Simulation summary

Crystal; Space group; System; Method; Remark; Result
TiRuAl5; P4/mmm; -3% biaxial strain in the (001) plane; rMS-RPBEl; -; "D(E) averaged from about 0.2 eV below to about 0.2 eV above EF 0.365 states/eV per atom; E_strain 20.29 meV/atom; mean in-plane stress (negative in compression) -6.813 GPa"
NbWMoSe6; No. 156; -; HSE06; doubtful: it includes the strain energy of another functional's geometry; formation energy -0.77 eV/atom